Simulation summary

[r2SCAN] Y3Ga5O12 (Ia-3d), Ga and Y on each other's sites, charge: 0: formation energy of a pair of neighbouring anti-site defects = 2.82 eV
[r2SCAN] (100)-oriented monoclinic Ca₂Pd₆Ge surface (C2/m, No. 12), top layer CaPd₂, then Pd: E_surf = 1.23 J/m^2
[r²SCAN+rVV10] (310)-oriented orthorhombic K₂AuSb surface (Cmcm, No. 63), top layer Sb, then 2 K: E_surf = 0.49 J/m^2
[r²SCAN+U] (110)-oriented orthorhombic CaV₃O₇ surface (Pnma, No. 62), top layer O, then V: V magnetic moment (topmost sites, within atomic spheres) = 1.20 μB
[r²SCAN+rVV10] (001)-oriented orthorhombic Sc₂TeS₂ surface (Immm, No. 71), top layer a half layer of Te, then Sc: ESS − EV (filled surface states) = 0.11 eV, directionally averaged tensile surface stress = -0.4 N/m
[HSE06] MgO (Fm-3m), F on O's site next to interstitial H: magnetic moment (q = +2) = 0 μB, magnetic moment (q = 0) = 0 μB
[r²SCAN+rVV10 on a learned potential's paths] PbSnTe2 (P4/mmm), Te migration by the vacancy mechanism, charge: -2, path: the easiest that leads in all three directions: migration energy for three-dimensional diffusion = 1.23 eV
[r2SCAN] (010)-oriented orthorhombic Ti₃VC₄ surface (Cmmm, No. 65), top layer TiVC₂, then Ti₂C₂: vacuum work function = 4.21 eV
[r²SCAN+rVV10 with HSE06 band edges] monoclinic BiSe₂ (C2/m, No. 12), N-for-Se substitution (N_Se), Wyckoff 4i, at 0.39 0 0.93 in direct coordinates: E(0/+) - E_VBM = 0.13 eV, E_CBM - E(0/+) = 0.90 eV, E(-/0) - E_VBM = 0.41 eV, E_CBM - E(-/0) = 0.62 eV
[r2SCAN] (001)-oriented monoclinic Ba₂Ir₂InSn₃ surface (Cm, No. 8), top layer Sn, then BaIr: vacuum work function = 3.77 eV
[HSE06] monoclinic ordered AgInSe0.5S1.5 (C2), Sm atom occupying an Ag lattice site (remark: further charges may be stable; 4f levels left out): E(+/2+) - E_VBM = 1.27 eV, E_CBM - E(+/2+) = 0.07 eV, E(0/+) - E_VBM = 1.33 eV, E_CBM - E(0/+) = 0.02 eV
[HSE06] cubic Y2O3 (Ia-3), Ca on Y's site next to a vacancy of Y (remark: the host may rearrange around Ca_Y–v_Y(0); another spin is within 0.1 eV): magnetic moment (q = 0) = 0 μB